DFT results

Q: What does r²SCAN+rVV10 give for the band of the umbrella of CH3 bonded to N (2 modes per cell) at the reacting site before the step O-H* + (O)2Hf(C5H5)(NMe2)* → (O)3Hf(C5H5)* + HNMe2 (earlier: HfCp(NMe2)3 binds at O-H and loses NMe2 as HNMe2, then the grafted group loses NMe2 as HNMe2 to another O-H) on amorphous SiO2 with 4.1 OH per nm² (1.5 nm² cell) (remark: such values missed their lab check in r2SCAN+rVV10; one small patch, and a learned potential made the glass)?
A: The harmonic wave number of the lowest-energy mode in the band is 1422 cm^-1 and the position of the band's highest-lying mode in the harmonic approximation is 1450 cm^-1.